Simulation summary

IrPt3Al6 (space group P3m1) | DFT-r2SCAN (remark: doubtful: it includes the strain energy of another functional's geometry) | formation energy -1.05 eV/atom
rhombohedral MgSnAs<sub>2</sub> (space group R3m), under uniaxial strain of -1.5% in the [0001] direction | DFT-PBEsol | volume 27.3 Å³/atom
rhombohedral Al<sub>2</sub>NP (space group R3m), (0001) plane strained biaxially by +1.5%, remaining dimensions unchanged | CHGNet 0.3.0 (machine-learned potential) (remark: doubtful: it relaxed to a cell whose proportions differ from the given one's by over 8%; without LO-TO splitting) | highest zone-center phonon frequency 449 cm-1
Nb2CN (space group Cmmm), Cmmm order | DFT-PBEsol | density of states within about 0.4 eV of the Fermi level 0.398 states/eV per atom | energy relative to the Amm2 order -6.888 meV/atom
rhombohedral TiWCN (space group R3m) | rev-vdW-DF2 | density of states within about 0.2 eV of the Fermi level 0.351 states/eV per atom | mean Fermi velocity 5.969 10⁵ m/s
monoclinic HfSnO<sub>4</sub> (space group P2<sub>1</sub>/c) | HSE06@PBE | computed smallest direct gap 4.364 eV
FePt2Ni (space group P4/mmm), -1% uniaxial strain along [001] | DFT-PBEsol | net magnetic moment 1.16 μB/atom
trigonal ordered Cd<sub>0.5</sub>Hg<sub>0.5</sub>Te (space group P3m1) | PBEsol+D3(BJ) | volume 33.5 Å³/atom
hexagonal Ba<sub>4</sub>Ni<sub>3</sub>F<sub>14</sub> (space group P-62m) | DFT-r2SCAN | net magnetic moment 0.10 μB/atom
monoclinic MnCo<sub>2</sub>NiB<sub>2</sub> (space group Cm) | LAK | density of states within about 0.2 eV of the Fermi level 0.309 states/eV per atom | spin polarisation near the Fermi level -8.18 % | largest spin moment on one atom 3.327 μB
rhombohedral MgAg (space group R-3m) | DFT (LDA) | density of states within about 0.2 eV of the Fermi level 0.303 states/eV per atom | mean Fermi velocity 11.64 10⁵ m/s
monoclinic Ga<sub>3</sub>Al<sub>4</sub>P<sub>2</sub>As<sub>5</sub> (space group Cm), (010) plane strained biaxially by -3%, remaining dimensions unchanged | DFT-PBEsol | mean distance to the nearest neighbour 2.360 Å | shortest distance from As to its first shell of neighbours 2.389 Å | longest distance from As to its first shell of neighbours 2.407 Å
MoW (space group Cmm2), on the lattice of TaW | PW91 | density of states within about 0.2 eV of the Fermi level 0.572 states/eV per atom
KLaTi2O6 (space group Amm2), +2% uniaxial strain along [100] | DFT-PBEsol | energy relative to the unstrained cell 3.694 meV/atom | uniaxial stress, positive in tension 5.057 GPa
InGaAl4N6 (space group P3m1), at 10 GPa | DFT-PBEsol | lattice constant a 3.133 Å | lattice constant c 15.32 Å | density 4.800 g/cm³ | mean distance to the nearest neighbour 1.885 Å | shortest distance from N to its first shell of neighbours 1.844 Å | longest distance from N to its first shell of neighbours 2.037 Å
monoclinic Ti<sub>3</sub>Mo<sub>3</sub>Si<sub>5</sub> (space group Cm), P = 3 GPa | DFT-PBEsol | volume 15.1 Å³/atom
hexagonal ordered Na<sub>0.5</sub>Li<sub>0.5</sub>S (space group P6<sub>3</sub>/mmc) | WC | volume 19.5 Å³/atom
orthorhombic vanadium(V) oxide (space group Pbam), keeping the Ta<sub>2</sub>O<sub>5</sub> lattice | r2SCAN0 (remark: doubtful: a control may not isolate what it is meant to, or may not be quite as described) | computed band gap 2.72 eV; vs experimental value: unstrained V2O5 (Pmmn): band gap = 2.23 eV
trigonal Ag<sub>2</sub>InSn (space group P3m1), +1% isotropic strain within the (0001) plane | RPBE (remark: doubtful) | density of states within about 0.2 eV of the Fermi level 0.326 states/eV per atom
orthorhombic In<sub>3</sub>Ga<sub>2</sub>AlSb<sub>6</sub> (space group C222) | DFT-r2SCAN | lattice constant a 6.340 Å | lattice constant b 19.01 Å | lattice constant c 6.375 Å | density 5.365 g/cm³ | mean distance to the nearest neighbour 2.718 Å
tantalum disulfide, freestanding sheet | DFT-r2SCAN (remark: without LO-TO splitting) | highest zone-center phonon frequency 398 cm-1
tetragonal ordered Sn<sub>0.25</sub>Si<sub>0.25</sub>Ge<sub>0.5</sub> (space group I-42d), -3% isotropic strain within the (001) plane | DFT-PBEsol (remark: without LO-TO splitting) | highest zone-center phonon frequency 411 cm-1
orthorhombic BaPbTi<sub>2</sub>O<sub>6</sub> (space group Amm2), under uniaxial strain of +1.6% in the [001] direction | DFT-PBEsol | lattice constant a 7.807 Å | lattice constant b 5.642 Å | lattice constant c 5.783 Å | density 6.992 g/cm³ | mean distance to the nearest neighbour 2.022 Å | shortest distance from Ba to its first shell of neighbours 2.765 Å
monoclinic MgCd<sub>2</sub>Cu<sub>2</sub>HgO<sub>6</sub> (space group Cm) | SevenNet-l3i5 (machine-learned potential) | formation energy -0.89 eV/atom